- indium antimonate (space group P2$_{1}$/c): HSE06 volume per atom 12 Å³ per atom
- Y$_{2}$Co$_{2}$Te (space group P-6m2): LDA volume per atom 20 Å³ per atom
- Heusler MgPd$_{2}$In: PBEsol volume per atom 16 Å³ per atom
- TaNbV4 (space group F-43m): WC volume per atom 15 Å³ per atom
- ZrNb$_{3}$C$_{4}$ (space group Pmmm): r2SCAN volume per atom 12 Å³ per atom
- rubidium hydrosulfide (space group P2$_{1}$/m): r2SCAN+D3(BJ)-ATM volume per atom 26 Å³ per atom
- Pd$_{3}$In (space group Pm-3m), +0.8% [110] uniaxial strain: r2SCAN volume per atom 16 Å³ per atom
- Hf2MoRu (space group P4/mmm): LDA volume per atom 17 Å³ per atom
- ZnY2ScN (space group P4/mmm): r2SCAN volume per atom 20 Å³ per atom
- MgVAsO$_{2}$F$_{8}$ (space group Cm): PET-OMat-S+D3(BJ) (machine-learned potential) volume per atom 15 Å³ per atom
- Ir$_{2}$CoAl$_{3}$ (space group P4/mmm): r2SCAN volume per atom 13 Å³ per atom
- FrAlS2 (space group C2/c): HSE06 volume per atom 33 Å³ per atom
- BaSrCa$_{2}$Sb$_{2}$O (space group I4mm), -1.2% biaxial strain parallel to (001): PBEsol0 volume per atom 28 Å³ per atom
- IrSi$_{2}$ (space group Pnnm): TM volume per atom 15 Å³ per atom
- SrPt$_{2}$SiAl (space group I-4m2): MS0 volume per atom 19 Å³ per atom
- InAl$_{3}$Ga$_{2}$N$_{6}$ (space group Cm), -1.5% biaxial strain parallel to (001): PBEsol volume per atom 11 Å³ per atom